First-principles data

When C16H4Cl4N4 in P-1 (at 1.5 GPa) is calculated with HSE06+D3, the calculated band gap is 2.29 eV. When Rb<sub>2</sub>CaMgSb<sub>2</sub> (rubidium calcium magnesium antimonide) in P-4m2 (-0.5% strain applied along the [001] axis) is calculated with SCAN0, the volume is 36.9 Å³ per atom.